With r2SCAN, we obtain for Na$_{5}$CuO$_{4}$ (P4/nmm) an electron effective mass m$_{n}$* (density of states) of 0.95 m₀, a CB effective density of states at 300 K of 2.3e+19 per cm³, a splitting between the lowest and second-lowest conduction bands of 0.86 eV, a hole mass of 2.6 m₀, a m*$_{DOS}$,h of 2.8 m₀ and a N$_{v}$ at 300 K of 1.2e+20 per cm³.
Calculations on type-II clathrate Ge with r2SCAN yield an electron effective mass m$_{n}$* (density of states) of 0.48 m₀, a CB effective density of states at 300 K of 8.4e+18 per cm³, a splitting between the lowest and second-lowest conduction bands of 0.80 eV, a hole mass of 0.49 m₀, a m*$_{DOS}$,h of 1.6 m₀ and a N$_{v}$ at 300 K of 5.1e+19 per cm³. In experiments on Ge (diamond, Fd-3m), the hole mass is 0.34 m_e (300 K, density-of-states).
Calculations on RbNaHfCl$_{6}$ (P$\bar{3}$1c) with r2SCAN+rVV10 yield an electron effective mass m$_{n}$* (density of states) of 12 m₀, a CB effective density of states at 300 K of 1.1e+21 per cm³, a splitting between the lowest and second-lowest conduction bands of 0.00 eV, a hole mass of 26 m₀, a m*$_{DOS}$,h of 29 m₀ and a N$_{v}$ at 300 K of 3.9e+21 per cm³.
Calculations on Ag2InAsTe4 (I-4) with r2SCAN+rVV10 yield an electron effective mass m$_{n}$* (density of states) of 0.60 m₀, a CB effective density of states at 300 K of 1.2e+19 per cm³, a splitting between the lowest and second-lowest conduction bands of 0.33 eV, a hole mass of 0.79 m₀, a m*$_{DOS}$,h of 2.4 m₀ and a N$_{v}$ at 300 K of 9.4e+19 per cm³.
With r2SCAN+rVV10, we obtain for Rb$_{2}$AgCdCl$_{5}$ (Cmc2$_{1}$) an electron effective mass m$_{n}$* (density of states) of 0.44 m₀, a CB effective density of states at 300 K of 7.4e+18 per cm³, a splitting between the lowest and second-lowest conduction bands of 0.55 eV, a hole mass of 4.0 m₀, a m*$_{DOS}$,h of 5.1 m₀ and a N$_{v}$ at 300 K of 2.9e+20 per cm³.
With r2SCAN, we obtain for K$_{2}$Sr$_{2}$PuO$_{6}$ (C2/m) an electron effective mass m$_{n}$* (density of states) of 7.7 m₀, a CB effective density of states at 300 K of 5.4e+20 per cm³, an energy difference from the first conduction band to the next with the same spin of 0.00 eV, an energy distance to the bottom of the conduction band of opposite spin of 0.64 eV, a hole mass of 19 m₀ and a m*$_{DOS}$,h of 11 m₀.
With r2SCAN+rVV10, we obtain for K2RbSeF (P4/mmm) an electron effective mass m$_{n}$* (density of states) of 0.31 m₀, a CB effective density of states at 300 K of 4.4e+18 per cm³, a splitting between the lowest and second-lowest conduction bands of 1.08 eV, a hole mass of 1.5 m₀, a m*$_{DOS}$,h of 2.8 m₀ and a N$_{v}$ at 300 K of 1.2e+20 per cm³.
With r2SCAN+U, we obtain for Cs$_{2}$NiPd$_{3}$F$_{12}$ (C2/m) an electron effective mass m$_{n}$* (density of states) of 12 m₀, a CB effective density of states at 300 K of 9.8e+20 per cm³, an energy difference from the first conduction band to the next with the same spin of 0.02 eV, a hole mass of 2.8 m₀, a m*$_{DOS}$,h of 6.3 m₀ and a N$_{v}$ at 300 K of 4e+20 per cm³.